With r2SCAN, we obtain for the (21-30) face of C1 Sb3 Th5 (P6_3/mcm, No. 193) a surface energy of 1.06 J/m².